DFT results

crystal	case	theory	remark	result
an N dangling bond (backed by three Ga) with added H near the interface of Al2SiO5 on GaN(0001)	1.3 Å into the GaN from interface 2, the N face, (000-1), of GaN against Al2SiO5	r2SCAN	one site in one model; this method missed its lab check	N–H bond length in charge state 0 1.022 angstrom; harmonic wavenumber of the N-H stretching vibration for charge state 0 3415 cm^-1; N-H stretch wavenumber with anharmonic correction, charge 0 3265 cm^-1; harmonic vibrational frequency of the N-D stretch, charge 0 2495 cm^-1; anharmonic N–D stretching-mode wavenumber (q = 0) 2415 cm^-1
N dangling bond (backed by three Ga) with added H near the interface of Si3N4 on the polar faces of Al0.25Ga0.75N	Si3N4/Al0.25Ga0.75N interface 2, nitrogen-polar (000-1) orientation of the Al0.25Ga0.75N, 1.0 Å into the Al0.25Ga0.75N	r2SCAN	one site in one model; this method missed its lab check	N–H bond length in charge state 0 1.025 angstrom; harmonic wavenumber of the N-H stretching vibration for charge state 0 3317 cm^-1; N-H stretch wavenumber with anharmonic correction, charge 0 3125 cm^-1; harmonic vibrational frequency of the N-D stretch, charge 0 2424 cm^-1; anharmonic N–D stretching-mode wavenumber (q = 0) 2321 cm^-1
an O vacancy with added NH near the interface of amorphous Al2O3 on amorphous InGaZn4O7	0.1 Å into the amorphous Al2O3 from interface 1	r2SCAN	one site in one model; this method missed its lab check	N–H bond length in charge state +2 1.018 angstrom; harmonic wavenumber of the N-H stretching vibration for charge state +2 3426 cm^-1; N-H stretch wavenumber with anharmonic correction, charge +2 3264 cm^-1; harmonic vibrational frequency of the N-D stretch, charge +2 2503 cm^-1; anharmonic N–D stretching-mode wavenumber (q = +2) 2417 cm^-1
N dangling bond (backed by two Si) with added H near the interface of SiO2 on Si3N4 (model 2)	in the amorphous Si3N4, 2.7 Å away from interface 2	r2SCAN	one site in one model; this method missed its lab check	N–H bond length in charge state 0 1.001 angstrom; harmonic wavenumber of the N-H stretching vibration for charge state 0 3690 cm^-1; N-H stretch wavenumber with anharmonic correction, charge 0 3548 cm^-1; harmonic vibrational frequency of the N-D stretch, charge 0 2696 cm^-1; anharmonic N–D stretching-mode wavenumber (q = 0) 2620 cm^-1